Relaxed structures from a DFT study of interstitial N near the interface of amorphous HfO2 on amorphous InGaZn4O7

They can include metastable forms and reference structures, such as a clean host or a free molecule. Learned potentials proposed many of the starting structures, and made any amorphous part.

A periodic cell (Ga11Hf40In11NO157Zn44, charge +1), relaxed in r2SCAN:
264
Lattice="11 0 0 0 11 0 0 0 26.5684" pbc="T T T"
O 4.373 8.639 0.167
O 10.92 7.141 0.569
O 2.894 6.519 0.691
In 1.559 2.502 0.815
O 6.821 4.866 0.908
O 6.766 9.121 0.917
O 9.678 9.558 0.899
Zn 0.16 10.791 1.055
N 6.202 5.891 1.249
Zn 7.484 7.375 1.187
Zn 5.696 1.843 1.373
O 5.119 0.018 1.521
O 1.307 4.46 1.453
Zn 2.863 8.385 1.512
O 1.836 9.959 1.571
In 7.973 10.669 1.592
O 10.946 1.567 2.039
Zn 4.348 5.993 1.96
Zn 3.298 0.051 2.21
Zn 10.235 8.02 2.207
O 7.821 1.601 2.388
O 2.695 1.895 2.478
O 5.349 3.372 2.489
Zn 5.536 9.195 2.535
Ga 9.444 2.349 2.822
O 9.02 4.114 2.768
O 8.49 7.349 2.833
Zn 7.105 3.849 2.888
O 4.281 7.801 2.884
Zn 1.449 5.16 3.207
O 3.44 5.439 3.614
O 7.085 10.017 3.568
Zn 1.075 1.829 3.727
O 0.139 6.521 3.66
In 3.762 3.262 3.779
O 10.325 9.195 3.938
O 4.039 10.58 4.028
In 9.05 5.758 4.139
Zn 5.831 0.272 4.393
O 1.742 3.54 4.453
Zn 8.256 8.771 4.507
O 10.048 1.869 4.562
O 7.115 4.849 4.616
Ga 3.651 7.058 4.617
O 2.232 8.367 4.581
Ga 0.451 7.954 4.785
Zn 10.22 10.941 4.769
O 5.079 2.101 5.014
O 1.335 0.312 5.106
Ga 2.785 10.037 5.192
Zn 6.414 3.375 5.59
O 8.28 7.217 5.677
O 5.085 7.394 5.717
Zn 1.067 4.723 5.925
O 10.068 4.989 5.872
Zn 9.607 3.092 6.127
Zn 6.551 6.153 6.106
O 8.913 10.369 6.099
O 2.412 6.115 6.266
O 6.042 10.87 6.38
Ga 1.216 1.387 6.646
O 0.118 7.94 6.585
O 7.821 2.425 6.745
Zn 4.707 1.319 6.762
Zn 5.396 9 6.754
Ga 7.731 0.508 6.941
O 0.505 3.035 6.938
O 5.369 4.526 6.897
O 3.343 9.509 6.901
In 9.482 6.595 7.339
O 2.887 1.154 7.396
Zn 10.25 9.578 7.39
Zn 3.724 5.323 7.498
Zn 2.008 7.675 7.569
O 0.091 0.352 7.684
O 7.64 5.548 7.978
O 6.37 8.367 8.356
O 5.26 2.039 8.496
In 6.591 3.688 8.466
Ga 2.692 10.485 8.469
Zn 0.669 3.913 8.735
O 10.707 5.591 8.737
O 7.728 0.289 8.752
O 9.424 8.407 8.755
O 1.453 9.136 8.809
O 2.633 4.174 8.89
O 3.505 6.928 8.854
Zn 3.339 2.381 9.206
Ga 0.247 0.954 9.433
Zn 4.654 8.384 9.461
Zn 5.765 0.569 9.63
In 6.755 6.493 9.616
O 4.214 10.277 9.599
O 2.053 0.803 9.819
O 10.689 2.625 9.815
In 7.734 9.369 9.803
O 5.367 4.919 10.036
In 10.973 8.969 10.324
Zn 8.29 1.376 10.426
O 7.383 3.139 10.426
O 10.119 10.903 10.379
In 3.305 5.534 10.458
Ga 10.301 5.942 10.471
O 8.449 6.147 10.88
O 6.066 8.025 10.867
O 4.091 2.117 11.034
O 6.922 0.006 11.095
O 0.572 7.13 11.06
Zn 5.587 3.371 11.38
In 3.333 0.008 11.526
O 8.96 8.886 11.503
Zn 8.431 4.299 11.645
O 10.429 4.576 11.727
Zn 10.779 2.65 11.774
O 1.591 9.812 11.914
O 2.296 4.609 12.077
O 3.722 6.909 12.096
Zn 2.08 7.974 12.173
Zn 9.427 10.652 12.244
O 9.093 1.621 12.29
Zn 2.752 2.684 12.396
Zn 8.306 7.411 12.55
Ga 5.173 7.969 12.582
O 4.711 9.761 12.586
Zn 6.382 10.795 12.939
O 1.022 1.84 12.974
Zn 0.575 5.461 13.074
O 5.142 4.028 13.171
O 6.553 7.036 13.415
O 3.703 0.964 13.451
O 8.181 4.121 13.564
Zn 3.486 5.138 13.617
Zn 1.047 10.888 13.691
O 6.536 1.631 13.773
O 1.391 7.134 13.768
Ga 8.267 2.288 13.854
O 9.548 6.677 13.881
O 10.215 9.99 13.874
Zn 6.481 5.101 13.975
Zn 10.746 8.138 14.317
O 7.158 9.592 14.274
O 2.953 3.228 14.398
O 10.933 4.283 14.637
Zn 4.076 10.279 14.592
Hf 4.802 2.249 14.677
O 4.517 8.217 14.71
O 2.181 9.748 14.882
Hf 1.14 2.711 14.986
O 9.303 1.531 15.172
Hf 9.276 5.269 15.336
O 3.1 5.774 15.439
Hf 2.576 7.733 15.409
Hf 8.736 10.337 15.359
Hf 6.503 7.849 15.521
O 0.97 0.88 15.617
O 7.255 5.901 15.615
O 4.757 0.689 16.007
O 5.098 3.775 16.039
O 0.639 7.952 16.146
O 8.46 8.352 16.104
O 8.191 3.768 16.227
O 7.523 0.462 16.537
O 10.235 10.007 16.616
O 1.836 3.331 16.819
Hf 1.299 10.281 16.863
O 5.354 6.549 17.016
O 5.866 9.09 17.011
Hf 3.388 4.654 17.118
O 9.808 6.026 17.126
Hf 8.724 2.069 17.202
O 2.893 8.762 17.189
Hf 6.589 4.707 17.369
Hf 10.081 8.035 17.442
Hf 5.829 0.056 17.655
O 1.939 0.689 18.094
O 10.233 3.513 18.065
Hf 4.457 7.907 18.192
O 10.141 1.025 18.276
O 7.223 2.835 18.314
O 2.966 6.221 18.354
Hf 0.895 2.3 18.498
O 4.873 4.252 18.505
O 0.316 9.377 18.632
O 7.666 5.809 18.742
O 8.742 8.634 18.918
O 7.467 0.245 18.999
O 4.716 9.858 18.968
O 5.064 1.47 19.208
Hf 9.549 5.102 19.181
O 2.293 3.78 19.252
O 0.28 6.826 19.344
Hf 9.347 10.587 19.532
O 5.598 7.385 19.854
Hf 4.159 3.203 20.079
Hf 1.826 5.648 20.11
Hf 7.186 1.949 20.285
Hf 7.633 7.661 20.285
O 8.611 3.628 20.367
Hf 1.034 8.732 20.364
O 0.595 1.98 20.498
O 2.366 10.277 20.563
Hf 4.325 10.939 20.554
O 10.913 4.659 20.747
O 2.71 7.541 20.686
O 8.967 1.098 20.808
O 8.933 6.37 20.956
O 10.844 10.31 21.034
O 5.879 3.388 21.092
O 3.309 1.639 21.193
O 3.575 4.99 21.228
O 8.315 9.491 21.283
O 6.139 0.487 21.423
Hf 9.973 2.725 21.554
Hf 4.665 7.336 21.697
Hf 1.529 0.695 21.798
O 4.681 9.406 21.892
O 10.924 7.94 22.053
O 6.686 7.941 22.17
O 1.378 5.893 22.345
Hf 10.188 5.876 22.476
O 7.881 2.495 22.624
Hf 6.568 9.998 22.692
O 5.72 5.872 22.773
Hf 9.859 9.828 22.824
O 10.799 1.134 22.934
O 1.723 3.212 22.93
Hf 6.576 4.046 22.897
O 1.546 9.687 23.001
O 10.281 3.914 23.203
Hf 2.918 4.65 23.166
O 3.551 7.287 23.401
Hf 1.521 7.68 23.445
O 8.261 5.455 23.483
O 8.251 10.829 23.566
O 2.316 0.934 23.74
O 4.638 3.489 23.653
O 8.826 8.211 23.762
Hf 7.094 7.071 24.126
O 5.692 0.564 24.202
Hf 0.488 2.473 24.472
O 10.946 6.72 24.495
O 6.026 8.863 24.527
Hf 7.749 1.479 24.611
Hf 3.981 1.778 24.706
O 10.708 9.708 24.752
O 7.112 3.499 24.875
Zn 9.097 4.127 24.915
O 2.452 5.66 24.896
Hf 1.766 10.405 24.983
O 9.507 2.095 25.122
O 2.087 8.401 25.29
O 5.549 6.094 25.415
O 2.35 2.895 25.494
Hf 3.859 7.198 25.509
Hf 9.842 8.112 25.646
O 10.944 4.12 25.733
O 3.612 10.983 25.72
Zn 5.547 4.199 25.803
O 8.153 7.088 25.942
O 0.807 0.881 26.055
Hf 5.529 10.205 26.061
O 7.207 0.507 26.338
O 4.888 2.52 26.331
Hf 1.044 5.652 26.406

A periodic cell (Ga11Hf40In11NO157Zn44, charge +1), relaxed in r2SCAN:
264
Lattice="11 0 0 0 11 0 0 0 26.5684" pbc="T T T"
O 4.742 8.547 0.268
O 6.955 9.074 0.442
O 10.996 7.177 0.592
O 2.984 6.544 0.665
In 1.467 2.505 0.865
O 9.661 9.525 0.901
Zn 0.144 10.768 1.041
Zn 7.344 6.736 1.077
N 5.957 8.264 1.085
Zn 5.913 1.786 1.366
O 6.078 5.276 1.354
O 1.912 9.96 1.377
O 5.286 10.935 1.436
O 1.323 4.482 1.471
Zn 2.753 8.301 1.584
In 7.905 10.536 1.622
Zn 3.424 0.05 2.005
O 10.868 1.545 2.039
Zn 4.414 5.966 2.029
Zn 10.099 7.927 2.2
O 7.805 1.426 2.397
O 2.648 1.794 2.458
O 5.454 3.006 2.742
O 8.908 4.083 2.706
O 8.389 7.153 2.673
Ga 9.326 2.327 2.82
Zn 6.925 4.196 2.752
Zn 5.396 9.072 2.863
O 4.05 7.689 2.966
Zn 1.44 5.131 3.239
O 3.442 5.308 3.647
O 7.035 9.925 3.581
Zn 1.008 1.773 3.704
O 0.104 6.49 3.662
In 3.712 3.15 3.765
O 10.228 9.153 3.927
O 4.073 10.464 3.912
In 9.001 5.714 4.111
Zn 5.814 0.339 4.353
O 1.677 3.47 4.434
O 9.981 1.837 4.554
O 7.073 4.839 4.643
O 2.154 8.348 4.646
Ga 3.523 6.933 4.705
Zn 8.214 8.826 4.665
Zn 10.185 10.919 4.749
Ga 0.374 7.935 4.783
O 1.332 0.285 5.088
O 4.954 2.018 5.12
Ga 2.795 10.014 5.132
Zn 6.317 3.328 5.494
O 8.252 7.193 5.658
O 5.031 7.361 5.695
Zn 1.016 4.663 5.899
O 10.023 4.955 5.854
Zn 9.55 3.062 6.112
Zn 6.5 6.119 6.09
O 8.893 10.329 6.1
O 2.385 6.065 6.243
O 6.047 10.816 6.337
Ga 1.19 1.363 6.631
O 0.069 7.892 6.589
O 7.764 2.395 6.724
Zn 5.369 8.961 6.736
Zn 4.68 1.202 6.832
Ga 7.703 0.482 6.939
O 0.459 3.004 6.931
O 5.336 4.493 6.888
O 3.37 9.569 6.862
In 9.442 6.556 7.329
O 2.837 1.158 7.433
Zn 10.249 9.55 7.412
Zn 3.7 5.271 7.508
Zn 1.934 7.618 7.58
O 0.053 0.338 7.67
O 7.62 5.513 7.967
O 6.348 8.33 8.338
In 6.58 3.64 8.417
O 5.241 1.997 8.521
Ga 2.671 10.466 8.459
O 7.707 0.258 8.748
Zn 0.636 3.884 8.724
O 10.7 5.579 8.723
O 3.455 6.909 8.831
O 9.403 8.377 8.759
O 1.415 9.123 8.769
O 2.6 4.153 8.888
Zn 3.31 2.358 9.207
Ga 0.227 0.931 9.424
Zn 4.636 8.353 9.438
In 6.74 6.454 9.607
O 4.189 10.246 9.595
Zn 5.746 0.541 9.662
O 2.025 0.767 9.835
O 10.663 2.6 9.811
In 7.718 9.338 9.799
O 5.333 4.9 10.015
In 10.961 8.952 10.333
Zn 8.279 1.361 10.419
O 7.369 3.126 10.404
O 10.098 10.88 10.372
In 3.279 5.521 10.451
Ga 10.292 5.924 10.46
O 6.053 8 10.847
O 8.439 6.125 10.873
O 4.072 2.099 11.033
O 0.572 7.108 11.048
O 6.924 10.982 11.102
Zn 5.572 3.364 11.355
O 8.952 8.865 11.503
In 3.315 10.988 11.528
Zn 8.423 4.273 11.635
O 10.424 4.56 11.718
Zn 10.775 2.633 11.769
O 1.574 9.787 11.909
O 2.286 4.599 12.076
O 3.718 6.896 12.089
Zn 2.075 7.956 12.18
Zn 9.403 10.636 12.241
O 9.087 1.609 12.288
Zn 2.748 2.675 12.395
Zn 8.305 7.387 12.548
Ga 5.173 7.957 12.566
O 4.709 9.745 12.574
Zn 6.373 10.789 12.947
O 1.023 1.828 12.969
Zn 0.565 5.455 13.069
O 5.147 4.02 13.155
O 6.549 7.032 13.413
O 3.717 0.947 13.452
O 8.185 4.115 13.561
Zn 3.493 5.133 13.599
Zn 1.039 10.877 13.691
O 6.546 1.623 13.777
O 1.389 7.126 13.778
Ga 8.277 2.283 13.861
O 9.558 6.672 13.877
O 10.209 9.985 13.872
Zn 6.485 5.091 13.976
Zn 10.748 8.136 14.327
O 7.164 9.595 14.28
O 2.958 3.218 14.393
O 10.938 4.281 14.635
Zn 4.077 10.272 14.597
Hf 4.811 2.244 14.669
O 4.519 8.223 14.721
O 2.181 9.734 14.871
Hf 1.141 2.703 14.981
O 9.325 1.541 15.18
Hf 9.289 5.271 15.342
O 3.121 5.77 15.418
Hf 2.581 7.726 15.418
Hf 8.745 10.337 15.365
Hf 6.508 7.854 15.522
O 0.988 0.869 15.604
O 7.27 5.905 15.607
O 4.764 0.699 16.015
O 5.124 3.78 16.025
O 8.473 8.357 16.109
O 8.209 3.773 16.234
O 0.648 7.959 16.159
O 7.532 0.48 16.527
O 10.249 10.018 16.622
O 1.847 3.32 16.807
Hf 1.315 10.29 16.865
O 5.381 6.577 17.012
O 5.878 9.111 17.008
Hf 3.402 4.637 17.09
O 9.824 6.041 17.129
Hf 8.738 2.072 17.218
O 2.902 8.788 17.187
Hf 6.606 4.728 17.367
Hf 10.095 8.054 17.457
Hf 5.849 0.077 17.654
O 1.956 0.702 18.089
O 10.266 3.524 18.057
Hf 4.467 7.935 18.186
O 10.166 1.044 18.296
O 7.251 2.879 18.327
O 2.966 6.226 18.285
Hf 0.921 2.312 18.511
O 4.891 4.274 18.489
O 7.691 5.839 18.749
O 0.323 9.412 18.658
O 8.745 8.681 18.912
O 7.512 0.303 18.99
O 4.739 9.886 18.97
O 5.093 1.499 19.205
O 2.322 3.8 19.225
Hf 9.58 5.111 19.171
O 0.306 6.871 19.338
Hf 9.376 10.614 19.564
O 5.627 7.401 19.82
Hf 1.872 5.693 20.049
Hf 4.188 3.233 20.075
Hf 7.662 7.651 20.248
Hf 7.216 1.995 20.294
O 8.66 3.649 20.366
Hf 1.069 8.769 20.376
O 0.637 2.003 20.524
O 2.781 7.589 20.572
O 2.4 10.309 20.573
Hf 4.36 10.977 20.555
O 10.965 4.683 20.732
O 8.99 1.13 20.84
O 9.013 6.409 20.911
O 5.902 3.421 21.1
O 10.886 10.349 21.067
O 3.338 1.673 21.195
O 3.591 5.034 21.169
O 8.376 9.517 21.302
O 6.182 0.514 21.411
Hf 10.013 2.748 21.562
Hf 4.692 7.394 21.656
Hf 1.584 0.716 21.835
O 4.733 9.439 21.877
O 6.739 7.955 22.12
O 10.938 8.007 22.108
O 1.408 6.001 22.323
Hf 10.252 5.896 22.427
O 7.888 2.559 22.646
Hf 6.663 10.007 22.639
O 5.729 5.902 22.676
Hf 6.559 4.095 22.938
Hf 9.917 9.878 22.873
O 10.849 1.165 22.961
O 1.78 3.326 22.998
O 1.629 9.748 23.024
Hf 2.994 4.768 23.124
O 10.317 3.959 23.196
O 3.545 7.226 23.35
O 8.282 5.517 23.391
Hf 1.519 7.749 23.517
O 4.637 3.539 23.635
O 8.297 10.895 23.566
O 2.358 1.02 23.79
O 8.796 8.317 23.865
Hf 7.114 7.082 24.092
O 5.73 0.691 24.212
O 6.007 8.931 24.423
Hf 0.545 2.526 24.482
O 10.991 6.758 24.547
Hf 7.806 1.572 24.593
Hf 4.017 1.956 24.808
O 10.843 9.604 24.772
O 7.176 3.608 24.934
Zn 9.137 4.232 24.902
O 2.499 5.684 24.913
Hf 1.851 10.472 25.025
O 9.563 2.162 25.104
O 5.622 6.135 25.282
O 2.355 8.497 25.291
Hf 3.93 7.141 25.467
O 2.371 2.932 25.609
O 10.973 4.165 25.739
Hf 9.803 8.099 25.709
O 3.683 0.057 25.77
O 8.232 6.826 25.904
Hf 5.626 10.383 25.899
O 0.8 0.898 26.061
Zn 5.868 4.349 26.213
O 7.298 0.544 26.309
O 5.041 2.595 26.382
Hf 1.089 5.666 26.422

A periodic cell (Ga11Hf40In11NO157Zn44, charge +1), relaxed in r2SCAN:
264
Lattice="11 0 0 0 11 0 0 0 26.5684" pbc="T T T"
N 5.82 8.434 0.185
O 4.384 8.832 0.254
O 0.007 7.169 0.579
O 3.029 6.542 0.658
In 1.469 2.47 0.887
O 9.553 9.473 0.923
Zn 0.053 10.751 1.038
Zn 7.499 6.772 1.193
O 6.14 5.397 1.328
Zn 5.883 1.831 1.414
O 1.848 9.955 1.428
O 5.353 10.971 1.398
O 1.347 4.466 1.458
O 6.457 8.491 1.457
Zn 2.713 8.294 1.602
In 7.685 10.382 1.61
Zn 3.453 -0.001 1.971
Zn 4.425 5.941 2.016
O 10.859 1.521 2.054
Zn 10.16 7.937 2.212
O 7.779 1.354 2.292
O 2.672 1.751 2.463
O 5.431 3.132 2.705
O 8.902 4.034 2.724
Zn 6.938 4.27 2.744
Ga 9.275 2.258 2.797
O 8.504 7.128 2.791
O 4.057 7.66 2.947
Zn 1.463 5.103 3.225
Zn 5.4 8.946 3.158
O 3.454 5.291 3.644
Zn 1.001 1.742 3.699
O 0.155 6.449 3.703
O 7.021 9.903 3.702
In 3.708 3.132 3.763
O 4.089 10.442 3.922
O 10.265 9.131 3.954
In 9.064 5.652 4.159
Zn 5.824 0.332 4.401
O 1.681 3.44 4.43
O 9.948 1.805 4.546
O 7.095 4.851 4.65
O 2.178 8.329 4.634
Ga 3.526 6.899 4.713
Zn 8.27 8.785 4.695
Ga 0.404 7.906 4.806
Zn 10.188 10.899 4.757
O 1.343 0.27 5.092
O 4.989 2.022 5.1
Ga 2.797 9.998 5.137
Zn 6.343 3.341 5.496
O 5.081 7.406 5.611
O 8.282 7.165 5.705
Zn 1.046 4.644 5.9
O 10.053 4.922 5.896
Zn 9.572 3.024 6.119
Zn 6.521 6.134 6.093
O 8.908 10.312 6.124
O 2.422 6.05 6.237
O 6.039 10.819 6.382
Ga 1.209 1.343 6.635
O 0.105 7.876 6.613
O 7.773 2.384 6.728
Zn 4.699 1.234 6.835
Zn 5.367 8.957 6.756
O 0.485 2.984 6.934
O 5.355 4.509 6.884
O 3.354 9.526 6.871
Ga 7.714 0.469 6.951
O 2.86 1.137 7.425
In 9.461 6.545 7.364
Zn 10.271 9.536 7.428
Zn 3.711 5.253 7.529
Zn 1.965 7.632 7.59
O 0.067 0.329 7.677
O 7.635 5.503 7.995
O 6.348 8.317 8.345
In 6.595 3.644 8.425
O 5.247 2.012 8.529
Ga 2.68 10.461 8.466
Zn 0.641 3.873 8.728
O 10.717 5.569 8.744
O 7.714 0.255 8.759
O 3.466 6.907 8.832
O 9.412 8.371 8.774
O 1.421 9.127 8.79
O 2.607 4.148 8.891
Zn 3.316 2.356 9.219
Ga 0.232 0.926 9.429
Zn 4.642 8.351 9.458
In 6.744 6.451 9.624
O 4.198 10.246 9.597
Zn 5.752 0.545 9.664
O 2.034 0.774 9.832
O 10.664 2.595 9.813
In 7.721 9.335 9.809
O 5.333 4.899 10.019
In 10.964 8.953 10.35
Zn 8.282 1.361 10.428
O 7.371 3.125 10.413
O 10.102 10.881 10.38
In 3.28 5.521 10.459
Ga 10.299 5.921 10.476
O 8.445 6.125 10.884
O 6.061 8.003 10.858
O 4.077 2.099 11.038
O 0.578 7.106 11.056
O 6.925 10.983 11.108
Zn 5.575 3.363 11.363
O 8.955 8.865 11.51
In 3.316 10.991 11.532
Zn 8.426 4.271 11.643
O 10.427 4.553 11.727
Zn 10.774 2.628 11.774
O 1.574 9.79 11.908
O 2.289 4.598 12.08
O 3.719 6.905 12.081
Zn 2.077 7.961 12.184
Zn 9.398 10.637 12.248
O 9.085 1.609 12.297
Zn 2.748 2.673 12.401
Zn 8.305 7.388 12.556
Ga 5.17 7.962 12.583
O 4.709 9.751 12.574
O 1.023 1.825 12.971
Zn 6.371 10.795 12.953
Zn 0.562 5.454 13.08
O 5.142 4.023 13.16
O 6.55 7.03 13.416
O 3.714 0.952 13.451
O 8.182 4.114 13.564
Zn 3.486 5.128 13.612
Zn 1.035 10.877 13.693
O 6.543 1.629 13.78
O 1.387 7.124 13.776
Ga 8.276 2.283 13.872
O 9.56 6.665 13.877
O 10.207 9.984 13.874
Zn 6.482 5.091 13.978
Zn 10.742 8.134 14.33
O 7.165 9.592 14.274
O 2.952 3.218 14.398
O 10.934 4.277 14.638
Zn 4.068 10.274 14.595
Hf 4.806 2.25 14.672
O 4.516 8.219 14.707
O 2.175 9.731 14.864
Hf 1.135 2.7 14.986
O 9.33 1.542 15.186
Hf 9.283 5.264 15.344
O 3.112 5.768 15.425
Hf 2.573 7.724 15.414
Hf 8.742 10.334 15.367
Hf 6.509 7.854 15.521
O 0.987 0.865 15.605
O 7.267 5.903 15.61
O 4.75 0.701 16.008
O 5.116 3.782 16.035
O 8.471 8.352 16.104
O 8.199 3.767 16.232
O 0.642 7.95 16.154
O 7.52 0.486 16.512
O 10.245 10.011 16.623
O 1.835 3.32 16.812
Hf 1.308 10.289 16.867
O 5.376 6.583 17.002
O 5.873 9.119 16.996
Hf 3.389 4.642 17.106
O 9.813 6.032 17.128
Hf 8.726 2.068 17.223
O 2.892 8.794 17.175
Hf 6.598 4.731 17.368
Hf 10.095 8.042 17.46
Hf 5.836 0.088 17.645
O 1.945 0.701 18.095
O 10.251 3.523 18.072
Hf 4.461 7.946 18.168
O 10.16 1.041 18.29
O 7.241 2.892 18.328
O 2.954 6.237 18.288
Hf 0.91 2.313 18.516
O 4.885 4.29 18.499
O 0.32 9.404 18.652
O 7.685 5.851 18.755
O 8.737 8.675 18.901
O 4.709 9.904 18.94
O 7.5 0.319 18.971
O 5.074 1.518 19.192
O 2.312 3.809 19.225
Hf 9.575 5.114 19.183
O 0.272 6.857 19.321
Hf 9.354 10.613 19.557
O 5.618 7.419 19.793
Hf 4.18 3.248 20.088
Hf 1.847 5.693 20.057
Hf 7.653 7.633 20.232
Hf 7.196 2.008 20.291
O 8.633 3.66 20.38
Hf 1.05 8.777 20.378
O 0.619 2.017 20.528
Hf 4.331 10.99 20.53
O 2.748 7.593 20.579
O 2.376 10.314 20.582
O 10.952 4.685 20.741
O 8.967 1.137 20.828
O 8.996 6.402 20.939
O 5.884 3.408 21.127
O 10.861 10.36 21.058
O 3.312 1.685 21.189
O 3.58 5.057 21.163
O 8.356 9.512 21.271
O 6.154 0.522 21.385
Hf 9.986 2.75 21.568
Hf 4.681 7.379 21.625
Hf 1.56 0.728 21.835
O 4.722 9.436 21.811
O 6.731 7.953 22.101
O 10.936 8.01 22.097
O 1.4 6 22.316
Hf 10.242 5.908 22.453
O 5.749 5.885 22.578
Hf 6.641 9.999 22.582
O 7.876 2.551 22.676
Hf 9.901 9.871 22.862
O 10.829 1.193 22.954
O 1.79 3.373 23.049
Hf 6.546 4.091 22.976
O 1.567 9.766 23.033
Hf 3.011 4.813 23.137
O 10.3 3.961 23.199
O 3.571 7.252 23.345
O 8.265 5.524 23.468
Hf 1.544 7.744 23.502
O 8.268 10.899 23.499
O 4.624 3.568 23.644
O 2.315 1.047 23.793
O 8.794 8.309 23.833
Hf 7.078 7.103 24.078
O 5.677 0.759 24.214
O 5.895 8.95 24.323
Hf 0.522 2.543 24.488
O 10.982 6.773 24.52
Hf 7.777 1.507 24.608
Hf 3.971 2.015 24.827
O 10.77 9.68 24.8
Zn 9.108 4.176 24.899
O 2.499 5.766 24.901
O 7.171 3.558 24.969
Hf 1.797 10.491 25.024
O 9.532 2.133 25.114
O 5.572 6.033 25.143
O 2.303 8.509 25.267
Hf 3.987 7.214 25.499
O 2.333 2.984 25.637
O 10.933 4.19 25.736
Hf 9.818 8.115 25.686
O 3.581 0.177 25.805
Hf 5.49 10.391 25.831
O 8.135 7.037 25.952
O 0.761 0.912 26.081
O 7.341 0.189 26.207
Zn 5.876 4.378 26.22
O 5.044 2.622 26.399
Hf 1.105 5.652 26.406
